Calculated properties

We ran r2SCAN on BeZn3Se4 (space group I-42m) and found that its ordinary refractive index is 2.491 and its refractive index nc (E ∥ c) is 2.478.

We ran r2SCAN on Sr2SmSbO6 (space group P21/c) and found that its one-dimensional r.m.s. amplitude of vibration of strontium atoms at 298 K is 0.087 angstrom, its one-dimensional r.m.s. amplitude of vibration of samarium atoms at 298 K is 0.064 angstrom, its one-dimensional r.m.s. amplitude of vibration of antimony atoms at 298 K is 0.054 angstrom and its one-dimensional r.m.s. amplitude of vibration of oxygen atoms at 298 K is 0.092 angstrom.